According to r2SCAN+rVV10 shifted to the HSE06 gap, Mg3(TeO3)2Cl2 in #12 has a refractive index at long wavelengths of 1.81, an electronic permittivity of 3.26, a refractive index at 589 nm of 1.84, a birefringence at long wavelengths of 0.083, a birefringence at 589 nm of 0.091 and a Abbe number of 31. At the r2SCAN level, WCoP in #11 shows a volume of 12.0 Å³/atom.